We ran LDA on a sheet of orthorhombic ScVTe10 in Amm2, No. 38 (layer number N = 1) (remark: doubtful) and found that its total magnetic moment per atom is 0.05 Bohr magnetons per atom.
We ran HSE06@PBE on a sheet of rhombohedral tungsten dioxide in R3m, No. 160 (4L) (remark: doubtful: the step to a band edge, which was taken from another method's bands, may not hold here) and found that its calculated band gap is 1.97 eV.
We ran PBE on a neutral Mo-on-Te antisite (next to 3 Mo) in WMoSe2Te2 in P3m1 (24-atom cell) and found that its calculated gap between the highest occupied and lowest unoccupied levels is 0.000 eV.
When the (11-20) face of rhombohedral InGaTe2 in R-3m, No. 166 (d_slab = 8.3 Å) is calculated with PW91, the electron work function is 4.57 eV.